compound	space group	theory	Pugh's ratio B/G	longitudinal elastic wave velocity (v$_{l}$) [km s⁻¹]	shear sound velocity [km s⁻¹]	v$_{m}$ [km s⁻¹]	Debye characteristic temperature [K]	κ$_{min}$ [W/(m K)]
trigonal Sc$_{2}$SeO$_{6}$	#150	r2SCAN	2.37	7.86	4.09	4.57	611	1.8